Computed values

When the bond scission of adsorbed CH3O that gives HCHO* and H* on ruthenium (10-11) is calculated with rev-vdW-DF2, the d(C–H) at the transition state for the bond being cleaved is 1.43 angstrom, the magnitude of the imaginary frequency at the transition state in the rigid-slab approximation is 809 cm-1, the Q_ads^TS (Bader, net) is -0.51 e and the zero-point vibrational energy correction to the forward reaction barrier is -0.16 eV.

When the elementary step CH2CCHCCH2* + O* → CH2CCHCCH* + OH* on Mo(111) is calculated with rev-vdW-DF2, the d(C–H) at the transition state for the bond being cleaved is 1.52 angstrom, the length of the forming H-O bond in the transition state is 1.30 angstrom, the magnitude of the imaginary frequency at the transition state in the rigid-slab approximation is 1507 cm-1, the Q_ads^TS (Bader, net) is -2.75 e and the zero-point vibrational energy correction to the forward reaction barrier is -0.17 eV.

When the decomposition step of surface-bound cyclic CCH2CH2CCHCH2CH2CH to cyclic CCCH2CH2CCHCH2CH2 plus adsorbed H on Ir(211) is calculated with rev-vdW-DF2, the d(C–H) at the transition state for the bond being cleaved is 1.32 angstrom, the magnitude of the imaginary frequency at the transition state in the rigid-slab approximation is 61 cm-1, the Q_ads^TS (Bader, net) is -0.35 e and the zero-point vibrational energy correction to the forward reaction barrier is -0.09 eV.

We ran rev-vdW-DF2 on the reaction of adsorbed cyclo[CCH2CH2CH(O)CHCH2CH2CH] with adsorbed O to adsorbed cyclo[CCH(O)CH2CH2CCHCH2CH2] and OH on Rh(111) and found that its d(C–H) at the transition state for the bond being cleaved is 1.53 angstrom, its length of the forming H-O bond in the transition state is 1.41 angstrom, its magnitude of the imaginary frequency at the transition state in the rigid-slab approximation is 1487 cm-1, its Q_ads^TS (Bader, net) is -1.24 e and its zero-point vibrational energy correction to the forward reaction barrier is -0.14 eV.